First-principles data

Formula	Space group	Functional	Result
InGaO2	R-3m	HSE06 hybrid DFT	calculated band gap with spin-orbit coupling 0.06 eV; calculated least direct gap with spin-orbit coupling 0.36 eV
SrSnGe2S6	C2/c	HSE06 hybrid DFT	calculated band gap 2.05 eV
Co3Ga16	Ccce	r2SCAN meta-GGA	formation energy -0.10 eV per atom
MgMn2Ga2	P4/mbm	r2SCAN meta-GGA	magnetisation 0.99 T; spin polarisation at Fermi level -8 %
C18H16Ge	C2/c	r2SCAN+rVV10	electron density of states mass 14 m_e; effective density of conduction states at 300 K 1.2e+21 per cm³; distance to the next conduction band 0.00 eV; hole mass 7.1 m_e; hole density of states mass 10 m_e; effective density of valence states at 300 K 8.1e+20 per cm³
LaY3Te6	P21/m	r2SCAN+rVV10 shifted to the HSE06 gap	calculated onset above band gap 0.63 eV; onset of direct absorption at 10 per μm 2.43 eV; direct absorption at 589 nm 5.4 per μm; efficiency of an ideal solar cell 0.5 μm thick by direct absorption 16.6 %
TmFe2B2	I4/mmm	r2SCAN meta-GGA	mean interband ε2 from 800 to 2500 nm 29
V3Rh2Ir	Cmmm	r2SCAN meta-GGA	formation energy -0.47 eV per atom
ThCr2Si2-type BaRu2As2	I4/mmm	r2SCAN meta-GGA	reflectance (450 nm) 45 %; reflectance (550 nm) 42 %; reflectance (633 nm) 46 %; reflectance (650 nm) 47 %
Sc4Pt2Cu3	P-3m1	r2SCAN meta-GGA	plasma frequency 3.47 eV; rms Fermi velocity 3.54 ×10⁵ m/s; resistivity times mean free path 15.9 ×10⁻¹⁶ Ω m²; lowest plasma frequency 2.93 eV; highest plasma frequency 3.71 eV; resistivity times mean free path along best axis 14.3 ×10⁻¹⁶ Ω m²
SrMg3Pd	P21/m	r2SCAN meta-GGA	colour CIELAB (L*) 89; colour CIELAB (a*) 1; colour CIELAB (b*) 7; colour CIELAB (C*) 7
Eu8(CN)(CN2)3I9	P3m1	r2SCAN+rVV10	magnetisation 0.88 T